First-principles data

- tetragonal Ru4Pd4Ni (I4/mmm, tetragonal), ε_[001] = +1%, uniaxial: MACE-MPA-0 (machine-learned potential) volume 14.3 Å³/atom
- monoclinic Nb4Ni3Rh5 (Pm, monoclinic): DFT (r2SCAN) volume 14.4 Å³/atom
- tetragonal Zr2RuGe2 (P4/mbm, tetragonal), ε_[110] = -1%, uniaxial: r2SCAN+SOC volume 17.4 Å³/atom
- monoclinic Fe10CoPd (C2/m, monoclinic), ε_[010] = -1%, uniaxial: PET-OMat-S (machine-learned potential) energy relative to the unstrained cell 0.507 meV/atom, uniaxial stress, positive in tension -1.320 GPa
- orthorhombic Ti2TaRu (Ama2, orthorhombic): MGGAC computed band gap 0.00 eV
- Ge4SiC (P3m1), -3% biaxial strain in the (0001) plane: SG4 computed band gap 0.00 eV
- n-decane (C10H22), under an applied pressure of 1 GPa: rVV10 (remark: doubtful) hole mass (harmonic mean over directions) 2.192 m_e
- trigonal Fe2Co3Ga (P-3m1, trigonal), biaxially strained by +1% in the (0001) plane: MACE-MPA-0 (machine-learned potential) energy relative to the unstrained cell 3.280 meV/atom, mean in-plane stress, positive in tension 4.387 GPa
- layered perovskite Sr2MoO4: DFT (r2SCAN) formation energy -2.76 eV/atom
- Sc4AuNi2Zn (R-3m): DFT (PBEsol) volume 16.9 Å³/atom
- trigonal In2Al4P5Sb (P3m1, trigonal): DFT (r2SCAN) lattice constant a 4.050 Å, lattice constant c 19.89 Å, density 3.610 g/cm³, mean distance to the nearest neighbour 2.421 Å
- trigonal PbGe3C2 (P3m1, trigonal), biaxially strained by -1.5% in the (11-20) plane: DFT (r2SCAN) strain normal to the (11-20) plane 0.889 %
- tetragonal Pb3Cd2S5 (I4/mmm, tetragonal), biaxially strained by +0.75% in the (100) plane: r2SCAN+rVV10 hole mass (harmonic mean over directions) 0.239 m_e, energy relative to the unstrained cell 0.952 meV/atom, mean in-plane stress, positive in tension 0.848 GPa
- tetragonal Rb2PbBr2I2 (I4/mmm, tetragonal): LAK hole mass (harmonic mean over directions) 0.481 m_e
- trigonal V3NbAl2N2 (P3m1, trigonal), biaxially strained by +3% in the (11-20) plane: DFT (r2SCAN) strain normal to the (11-20) plane -1.846 %
- tetragonal HfW2CrN2 (P4mm, tetragonal): OFR2 density of states within about 0.2 eV of the Fermi level 0.363 states/eV per atom